First-principles data

HSE06-D3(BJ)//r2SCAN+rVV10 gives the reaction SbH3(g) → SbH2* + H* (dissociative adsorption) at facing atoms of two dimer rows (bare Si and bare Si) on clean Si(001)-2×1 (2.36 nm² cell) (remark: a state with two lone dangling bonds may have a lower, spin-polarized form; its k-points omit Γ, so the gap may be too wide) a calculated electronic gap of the thin slab model with its surface states after reaction and before any product desorbs of 0.93 eV.